[r²SCAN with HSE06 band edges] epsilon-bismuth(III) oxide, O self-interstitial (remark: further charges may be stable): transition level above valence band (0/-2) = 1.36 eV, transition level below conduction band (0/-2) = 1.91 eV
[hybrid DFT (HSE06)] ZrGeTe₄ (Cmc2₁, #36), Zr-site vacancy: transition level above valence band (0/-2) = 0.50 eV, transition level below conduction band (0/-2) = 0.25 eV
[r²SCAN with HSE06 band edges] Be2SeS (I-42d), interstitial Se: transition level above valence band (+2/+1) = 0.40 eV, transition level above valence band (+1/0) = 0.59 eV, transition level above valence band (0/-2) = 3.47 eV, transition level below conduction band (0/-2) = 0.22 eV
[hybrid DFT (HSE06)] boron subarsenide (B₆As), O substitutional on As: transition level above valence band (+1/0) = 0.66 eV, transition level below conduction band (+1/0) = 2.75 eV, transition level above valence band (0/-1) = 2.30 eV, transition level below conduction band (0/-1) = 1.10 eV
[r²SCAN with HSE06 band edges] Zn₂SnSiP₄ (I4̄, #82), Gd substitutional on Zn, site 2c at 0 0.5 0.25 (remark: 4f levels left out): transition level above valence band (+1/0) = 1.73 eV, transition level below conduction band (+1/0) = 0.22 eV, transition level above valence band (0/-1) = 1.84 eV, transition level below conduction band (0/-1) = 0.11 eV
[r²SCAN with HSE06 band edges] laurionite-type lead iodide hydroxide, C substitutional on O: transition level above valence band (+1/0) = 1.81 eV, transition level below conduction band (+1/0) = 1.87 eV, transition level above valence band (-1/-2) = 2.11 eV, transition level below conduction band (-1/-2) = 1.57 eV
[r²SCAN with HSE06 band edges] Zr₃O₃N₂ (Cmcm, #63), Nb substitutional on Zr, site 8f at 0 0.14 0.56 (remark: further charges may be stable): transition level above valence band (+1/0) = 3.36 eV, transition level below conduction band (+1/0) = 0.72 eV, transition level above valence band (0/-1) = 3.57 eV, transition level below conduction band (0/-1) = 0.51 eV, transition level above valence band (-1/-3) = 4.00 eV, transition level below conduction band (-1/-3) = 0.08 eV
[hybrid DFT (HSE06)] YMoB₄ (Pbam, #55), Y-site vacancy: transition level above valence band (-2/-3) = 0.40 eV, transition level below conduction band (-2/-3) = 0.12 eV
[r²SCAN with HSE06 band edges] ferroelectric LiTaO3 (R3c), interstitial O: transition level above valence band (+4/+3) = 0.35 eV
[r²SCAN with HSE06 band edges] chalcopyrite BeGeAs₂, Ge self-interstitial: transition level above valence band (0/-1) = 1.24 eV, transition level below conduction band (0/-1) = 0.06 eV, transition level above valence band (-1/-2) = 1.27 eV, transition level below conduction band (-1/-2) = 0.02 eV
[r²SCAN+rVV10 with HSE06 band edges] orthorhombic black phosphorus, Cu at an interstitial site (remark: further charges may be stable): transition level above valence band (+1/0) = 0.38 eV, transition level below conduction band (+1/0) = 0.02 eV
[r²SCAN with HSE06 band edges] half-Heusler ScNiBi, N substitutional on Bi (remark: further charges may be stable): transition level above valence band (-1/-2) = 0.06 eV, transition level below conduction band (-1/-2) = 0.20 eV, transition level above valence band (-2/-3) = 0.13 eV, transition level below conduction band (-2/-3) = 0.13 eV